| Compound | Symmetry | Method | Result |
|---|---|---|---|
| orthorhombic Bi4Se3S3 | Pmc21, no. 26 | a fit to the RPA's screening (on r2SCAN's bands) | inverse range of the screening 1.20 Å⁻¹ |
| (11-20)-oriented rhombohedral Sn5Ga3Ir8Ta8Li3 surface | R3m, no. 160 | r2SCAN | work function 4.2 eV |
| tetragonal CsLaIr4Si4 (cesium lanthanum iridium silicide) | P4/mmm, no. 123 | r2SCAN | net magnetic moment 0.0 μB/atom |
| HgSbP | P3m1 | r2SCAN+rVV10 | energy of the cheapest swap of two unlike atoms 0.51 eV |